Calculated properties

rhombohedral AlSiS (space group R3̄m, no. 166) by r2SCAN+rVV10 -> volume 21 Å³ per atom